Simulation summary

Crystal  System  Method  Remark  Result
SiH<sub>2</sub>Cl<sub>2</sub>_ads on molybdenum (110)  -  rev-vdW-DF2  some starts fell apart, so it may be short-lived  smallest bond length between Si of the adsorbate and Mo of the surface 2.50 Å; smallest bond length between H of the adsorbate and Mo of the surface 1.82 Å; smallest bond length between Cl of the adsorbate and Mo of the surface 2.57 Å; longest Cl–Si bond in the adsorbed species 2.30 Å; adsorbate Si–H bond length 1.74 Å
SiH<sub>3</sub> on Si-terminated tetragonal MoSi<sub>2</sub>(112) with 19.4 preadsorbed Mo atoms per nm²  in-plane cell area 1.24 nm²  rev-vdW-DF2  the surface itself rearranges; an adsorbed state may be short-lived  smallest bond length between Si of the adsorbate and Mo of the surface 2.50 Å; smallest bond length between H of the adsorbate and Mo of the surface 1.86 Å; longest Si–H bond in the adsorbed species 1.78 Å
SiBr<sub>2</sub>CH<sub>3</sub>* on Si-terminated Mo<sub>3</sub>Si(110)  -  rev-vdW-DF2  -  smallest bond length between Si of the adsorbate and Mo of the surface 2.46 Å; smallest bond length between Br of the adsorbate and Mo of the surface 2.88 Å; adsorbate C–H bond length 1.10 Å; adsorbate C–Si bond length 1.88 Å; adsorbate Si–Br bond length 2.45 Å
SiCl<sub>4</sub> adsorbed at the bare (001) face of β-Mo<sub>2</sub>N  intact molecule, surface coverage 0.69 nm^-2  r²SCAN+rVV10  partly dissociated, with a bond stretched by over 18%; the surface is metastable, as it has a lower form; at best metastable, as a reacted form is lower in r2SCAN+rVV10  shortest Si_ads–Mo_surf bond distance 2.67 Å; shortest Cl_ads–Mo_surf bond distance 2.52 Å; maximum change in Si–Cl bond length upon adsorption 0.382 Å
SiHCl* on Si-terminated Mo<sub>5</sub>Si<sub>3</sub>(110)  -  rev-vdW-DF2  -  smallest bond length between Si of the adsorbate and Mo of the surface 2.52 Å; adsorbate Si–H bond length 1.50 Å; adsorbate Si–Cl bond length 2.11 Å